Computed values

TlGaSe2 (I-4m2) was studied in HSE, where its theoretical bandgap energy equals 1.4 eV. In experiments on TlGaSe2 (C2/c), the band gap is 1.93 eV.
rhombohedral Ga6AlAs7 (R3m, No. 160) was studied in r²SCAN, where its theoretical bandgap energy equals 1.1 eV.
trigonal Al6B (P-3m1, No. 164) was studied in r²SCAN, where its V/N equals 15 Å^3/atom.
orthorhombic BiSb2Se5 (Pbam, No. 55) (treated as non-magnetic) was studied in r²SCAN+rVV10, where its ΔE_f equals -0.3 eV per atom.
Within r²SCAN, hexagonal Ti3B4C (P6_3/mmc, No. 194) is found to have a G-modulus of 245.9 GPa and an E of 559 GPa.
MgCdSi (P3) was studied in r²SCAN, where its V/N equals 21 Å^3/atom.
Within r²SCAN+U, triplite-type LiFe(SO4)F is found to have a ρ of 3.35 g/cm3 and an energy relative to competing phases of 13 meV/atom. In the lab, LiFe(SO4)F (triclinic, P-1) shows a density of 3.23 g/cm³.
Within r²SCAN+U, Zn2Fe7O12 (C2/m) is found to have a largest site-resolved magnetic moment of 3.97 μB, a μ_0M_s of 0.21 T and an energetic preference for ferromagnetism over the lowest-lying alternative ordering of -205 meV per magnetic atom.